ordered Sc₀.₅In₀.₂₅Al₀.₂₅N (R3̄m, rhombohedral) by PET-OMat-S+D3(BJ) (machine-learned potential) (remark: without LO-TO splitting) → highest phonon wavenumber at q = 0 (without LO–TO splitting) 670 cm^-1
Ir₂PdCd₃ (Cmmm, orthorhombic) by r²SCAN (remark: without LO-TO splitting) → highest phonon wavenumber at q = 0 (without LO–TO splitting) 193 cm^-1
Al₂Te₅ (I4/m, tetragonal) by r²SCAN (remark: without LO-TO splitting) → highest phonon wavenumber at q = 0 (without LO–TO splitting) 348 cm^-1
K2NaTa3O9 (P-3m1) by r²SCAN (remark: without LO-TO splitting) → highest phonon wavenumber at q = 0 (without LO–TO splitting) 928 cm^-1
SrCaPt₃Zn (R3m, rhombohedral) by GGA-PBEsol (remark: without LO-TO splitting) → highest phonon wavenumber at q = 0 (without LO–TO splitting) 228 cm^-1
Ti₂MnVPt₄ (Cmmm, orthorhombic) by HSE06 (remark: without LO-TO splitting) → highest phonon wavenumber at q = 0 (without LO–TO splitting) 297 cm^-1
Na2In2OSe3 (C2) by r²SCAN (remark: without LO-TO splitting) → highest phonon wavenumber at q = 0 (without LO–TO splitting) 529 cm^-1
ordered Rb₀.₅K₀.₅SbS₂ (C2, monoclinic), biaxial ε_∥ = +0.8%, (001) plane by PET-OMat-S+D3(BJ) (machine-learned potential) (remark: without LO-TO splitting) → highest phonon wavenumber at q = 0 (without LO–TO splitting) 327 cm^-1
ZrAlGa₂ (P4/mmm, tetragonal), fixed ZrZnGa₂ cell by GGA-PBEsol (remark: without LO-TO splitting) → highest phonon wavenumber at q = 0 (without LO–TO splitting) 312 cm^-1
TaPd2 (Immm), +2.4% biaxial strain in the (001) plane by GGA-PBEsol (remark: without LO-TO splitting) → highest phonon wavenumber at q = 0 (without LO–TO splitting) 209 cm^-1
K₄SnPbSe₂Te₂ (Pm, monoclinic) by r²SCAN (remark: without LO-TO splitting) → highest phonon wavenumber at q = 0 (without LO–TO splitting) 219 cm^-1
ordered Ba₀.₅Ca₀.₅RhGe (P4mm, tetragonal) by PET-OMat-S (machine-learned potential) (remark: without LO-TO splitting) → highest phonon wavenumber at q = 0 (without LO–TO splitting) 236 cm^-1